Calculated properties

[r2SCAN] Sc2MoO6 (space group #136): formation energy = -3.06 eV per atom